Computed values

We ran r2SCAN+D3(BJ)-ATM on Li2O [Pnma] (+1.2% biaxial strain in the (001) plane) and found that its energy relative to the unstrained cell is 1.315 meV/atom and its mean in-plane stress, positive in tension is 2.312 GPa.
We ran Stillinger-Weber (force field) on ordered ZnS₀.₅Te₀.₅ [R3m, #160] (+2% equibiaxial strain in (101̄0)) and found that its energy relative to the unstrained cell is 8.225 meV/atom and its mean in-plane stress, positive in tension is 2.610 GPa.